First-principles data

When Cl4 Eu1 (space group C2/m, #12) is calculated with DFT-HSE06, the calculated smallest direct band-gap energy Eg,dir is 1.10 eV.